First-principles data

When triclinic CuSnO<sub>3</sub> (space group P-1) (start: HSE06) is calculated with spin-polarised G0W0 from HSE06, the separation between the conduction band edge and the lowest unoccupied d level in G₀W₀ starting from HSE06 is 0.60 eV.
When MnF6 (space group P-1) is calculated with spin-polarised G0W0 from HSE06, the separation between the conduction band edge and the lowest unoccupied d level in G₀W₀ starting from HSE06 is 0.00 eV.